Simulation summary

## 4H-SiC (P6₃mc), Mg substituting for Si, 4H polytype, charge +1, C3v symmetry
HSE06 at r2SCAN's lattice results
mean Mg–C distance (defect Mg to 4 C neighbours): 2.124 Å